| compound | symmetry | functional | remark | formation energy from the elements [eV/atom] |
|---|---|---|---|---|
| CuAl2-type Ta₂Ni | I4/mcm | revPBE | doubtful: it includes the strain energy of another functional's geometry | -0.2 |